Within HISS, a gallium–oxygen divacancy (v_Ga–v_O) in InGaZnO4 (P2/m) (cation-ordered structure, O site coordinated by 2 Ga + 2 Zn, average distance 2.03 Å, total magnetic moment 1 μB for q = +2 and 2 μB for q = +1, metastable configuration for q = +1) (remark: one charge is never the lowest (negative U); from an extrapolated curve; such values missed their lab check) is found to have a lattice relaxation energy in charge state +1, starting from the relaxed structure of charge state +2 of 1.19 eV and a S (q = +1, from the q = +2 geometry) of 47.

Interstitial Ag in α-quartz SiO2 (P3221) (net spin 0 μB at charge +1 and 1 μB at charge 0) was studied in DD-r²SCAN (remark: one charge is never the lowest (negative U); such values missed their lab check), where its lattice relaxation energy in charge state +1, starting from the relaxed structure of charge state 0 equals 2.64 eV and its lattice relaxation energy in charge state 0, starting from the relaxed structure of charge state +1 equals 1.39 eV.

An antimony dopant on a nitrogen site in β-Si3N4 (on N bonded to 3 Si at 1.74 Å on average, magnetization 1 μB per cell at charge -1 and 0 μB per cell at charge -2, not the lowest-energy form at charge -2) was studied in r2SCAN meta-GGA (remark: it has rearranged away from the named sites; one charge is never the lowest (negative U); such values missed their lab check), where its lattice relaxation energy in charge state -1, starting from the relaxed structure of charge state -2 equals 1.59 eV, its S (q = -1, from the q = -2 geometry) equals 29, its effective vibrational energy ħΩ of the charge -1 state along the -1/-2 configuration coordinate equals 51 meV, its lattice relaxation energy in charge state -2, starting from the relaxed structure of charge state -1 equals 1.35 eV, its S (q = -2, from the q = -1 geometry) equals 21 and its effective vibrational energy ħΩ of the charge -2 state along the -1/-2 configuration coordinate equals 59 meV.

Within HISS, a nickel dopant on a silicon site in β-SiC (spin state with total moment 0 μB for defect charge +2 and 1 μB for defect charge +1) (remark: such values missed their lab check) is found to have a lattice relaxation energy in charge state +2, starting from the relaxed structure of charge state +1 of 0.29 eV, a S (q = +2, from the q = +1 geometry) of 4.7, an effective vibrational energy ħΩ of the charge +2 state along the +2/+1 configuration coordinate of 52 meV, a lattice relaxation energy in charge state +1, starting from the relaxed structure of charge state +2 of 0.31 eV, a S (q = +1, from the q = +2 geometry) of 4.9 and an effective vibrational energy ħΩ of the charge +1 state along the +2/+1 configuration coordinate of 55 meV.